* ZnFeMnMo (space group F-43m, no. 216), at the lattice parameters of MoMnFeAl: WC computed Eg 0.00 eV
* In2Sc3Ga2N7 (space group I4mm): PBEsol formation energy -0.84 eV/atom